Simulation summary

* HgCd₃SeTe₃ (#156): HSE06 hybrid DFT volume 33.6 Å³/atom